Simulation summary

Pd5In [Cmmm, no. 65] / r2SCAN meta-GGA / E_f -0.3 eV/atom
C15H20O3 [P21] / r²SCAN+rVV10 / E_f -0.2 eV/atom
YHfFe4 [F-43m, no. 216] / r2SCAN meta-GGA / E_f -0.1 eV/atom
Nb3S [I-42m, no. 121] / r2SCAN meta-GGA / E_f -0.6 eV/atom
K2DyTmSe4 [P2/m, no. 10] / r²SCAN+rVV10 / E_f -2.1 eV/atom
CuC10N2H8I2Cl2 [P-1, no. 2] / r²SCAN+rVV10 / E_f -0.1 eV/atom
SmDyEr2N4 [P2/m, no. 10] / r2SCAN meta-GGA / E_f -2.0 eV/atom
K2NaCu2Br6 [C2/m, no. 12] / r²SCAN+U+rVV10 / E_f -1.2 eV/atom
Fr2KTlCl6 [Fm-3m, no. 225] / r²SCAN+rVV10 / E_f -1.8 eV/atom
CrMnAs [F-43m, no. 216] / r2SCAN meta-GGA / E_f -0.2 eV/atom
Y2IrAuC [P4/mmm, no. 123] / r2SCAN meta-GGA / E_f -0.8 eV/atom
MnFe4Ga [P-1, no. 2] / r2SCAN meta-GGA / E_f 0.0 eV/atom
AcPt3Zn2 [P6/mmm] / r2SCAN meta-GGA / E_f -0.9 eV/atom
AsP2BrO8 [C2/m, no. 12] / r2SCAN meta-GGA / E_f -1.6 eV/atom
CaMgGe [P-62m] / r2SCAN meta-GGA / E_f -0.6 eV/atom
EuNp(PO4)2 [P-1] / r²SCAN+U / E_f -3.2 eV/atom